First-principles data

We ran r2SCAN+rVV10 and r2SCAN on GaMgAgSe₃ [Cm] (remark: signs depend on the cell's orientation) and found that its piezoelectric strain coefficient (d11) is -3.4 pC/N, its piezoelectric strain coefficient (d12) is 0.4 pC/N, its piezoelectric strain coefficient (d13) is 2.5 pC/N, its piezoelectric strain coefficient (d15) is 7.2 pC/N, its piezoelectric strain coefficient (d24) is -9.4 pC/N and its piezoelectric strain coefficient (d26) is -9.5 pC/N.